Calculated properties

Zn2HgSeTe2 (P3m1, no. 156), substitutional As impurity at the Se site (next to 4 Zn), substituted fraction x = 1/6 by PBEsol+D3 (remark: doubtful) -> total spin magnetic moment of the cell 0.261 Bohr magnetons, largest local magnetic moment (spin contribution) 0.052 Bohr magnetons
Zn2HgBeTe4 (I-4, no. 82), substitutional Ga impurity at the Zn site (site 2 of 2), substituted fraction x = 1/10 by PBEsol+D3(BJ) -> calculated largest gap near E_F 0.799 eV, calculated HOMO-LUMO gap 0.000 eV
BiScSe3 (R3m, no. 160), substitutional Ti impurity at the Sc site, 25% Ti doping by vdW-DF2 -> total spin magnetic moment of the cell 0.998 Bohr magnetons, largest local magnetic moment (spin contribution) 0.763 Bohr magnetons
NiRhLaSi2 (P4/nmm, no. 129), (100) facet, 6.1 Å thick layer by WC -> density of states within about 0.2 eV of the Fermi energy 0.959 states/eV per atom
PdTe (R3m, no. 160) by r2SCAN+rVV10 -> density of states within about 0.2 eV of the Fermi energy 0.427 states/eV per atom
Mo4Ta3 (I4/mmm, no. 139), (001) facet, 11.2 Å thick layer by EAM (force field) -> surface formation energy 2.34 J/m2
Hf3S2SeTe3 (P31m, no. 157) by TM -> calculated band-gap energy 0.00 eV
YPSe4 (P-1, no. 2), atomically thin sheet, 1-layer-thick film by rVV10 -> m_e* 0.85 m_0
TaZr3Si2 (Fmm2, no. 42), (110) facet, 4.5 Å thick layer by DFT-HSE06 -> density of states within about 0.2 eV of the Fermi energy 0.698 states/eV per atom
ordered AlP0.5As0.5 (Pmn2_1, no. 31), (100) facet, 3.9 Å thick layer by DFT (LDA) -> electron affinity (EA) 3.97 eV
GaPtMg2O6 (R3, no. 146), neutral missing Pt atom, 40-atom host supercell, chemical potentials taken from the elemental phases by optB88-vdW (remark: doubtful: it includes the strain energy of another functional's geometry) -> E_f 6.80 eV
KH3Cu2P2O8F2 (C2/m), neutral H vacancy (2-fold site), 36-atom cell, from the pure elements by MS-B86bl (remark: doubtful: it includes the strain energy of another functional's geometry) -> E_f 2.03 eV
AuNi4Sc (F-43m, no. 216), neutral missing Ni atom, 24-atom host supercell, chemical potentials taken from the elemental phases by PET-OMat-S (machine-learned potential) -> E_f 1.30 eV
Ga7InP7As (Cm, no. 8), neutral antisite P on the Ga sublattice (site 3 of 4), simulation box of 32 atoms by HSE03 -> calculated largest gap near E_F 0.893 eV, calculated HOMO-LUMO gap 0.600 eV
TiTaWRu (P4mm), (110) surface, 17.7 Å film by DFT-HSE06 -> electron work function 4.59 eV
Sc4GeTe4 (C2/m, no. 12) by DFT-HSE06 -> density of states within about 0.2 eV of the Fermi energy 0.043 states/eV per atom